Simulation summary

At the r²SCAN level, Ni8GeSi3 (Pm) shows a density of states within about 0.4 eV of the Fermi level of 0.413 states/eV per atom.